Simulation summary

DFT-r2SCAN predicts that Hf2VZn [#123] has an average interband contribution to Im(ε) in the 800–2500 nm range of 33.

DFT-r2SCAN predicts that Hf5B6 [#65] has an average interband contribution to Im(ε) in the 800–2500 nm range of 23.

DFT-r2SCAN gives MgRuP [#129] an average interband contribution to Im(ε) in the 800–2500 nm range of 7.5.

DFT-r2SCAN gives La2MgIr3As4 [P-4m2] an average interband contribution to Im(ε) in the 800–2500 nm range of 23.

DFT-r2SCAN predicts that SrTiIr2Al [#119] has an average interband contribution to Im(ε) in the 800–2500 nm range of 29.

DFT-r2SCAN gives Y2MgMnC [#123] an average interband contribution to Im(ε) in the 800–2500 nm range of 30.

DFT-r2SCAN predicts that Sr4Pd3P [#25] has an average interband contribution to Im(ε) in the 800–2500 nm range of 22.

DFT-r2SCAN predicts that LaIrPdSb2 [#129] has an average interband contribution to Im(ε) in the 800–2500 nm range of 21.